{"formula": "Rb2Li2PaS4", "sg": "C2/m", "xc": "r2SCAN+rVV10 shifted to the HSE06 gap", "RI (long-wavelength limit)": 2.03, "ion-clamped dielectric constant": 4.11, "refractive index n (λ = 589 nm)": 2.11, "Δn(λ → ∞)": 0.084, "birefringence Δn at 589 nm": 0.099, "direct-transition absorption onset at α = 1 × 10⁴ cm⁻¹ [eV]": 2.49}
{"formula": "C8H11Cl2CuN2", "sg": "P-1, No. 2", "xc": "r2SCAN+rVV10 shifted to the HSE06 gap", "RI (long-wavelength limit)": 1.80, "ion-clamped dielectric constant": 3.23, "refractive index n (λ = 589 nm)": 1.84, "Δn(λ → ∞)": 0.286, "birefringence Δn at 589 nm": 0.319, "Abbe number": 23}
{"formula": "ordered Rb0.5Na0.5Li3SiO4", "sg": "C2/m, No. 12", "xc": "r2SCAN shifted to the HSE06 gap", "RI (long-wavelength limit)": 1.59, "ion-clamped dielectric constant": 2.54, "refractive index n (λ = 589 nm)": 1.61, "Δn(λ → ∞)": 0.012, "birefringence Δn at 589 nm": 0.014, "Abbe number": 67}
{"formula": "Cs3Cr2SnCl9", "sg": "C2, No. 5", "xc": "r2SCAN+U+rVV10 shifted to the HSE06 gap", "RI (long-wavelength limit)": 1.93, "ion-clamped dielectric constant": 3.72, "refractive index n (λ = 589 nm)": 2.13, "Δn(λ → ∞)": 0.022, "birefringence Δn at 589 nm": 0.129, "direct-transition absorption onset at α = 1 × 10⁴ cm⁻¹ [eV]": 2.18}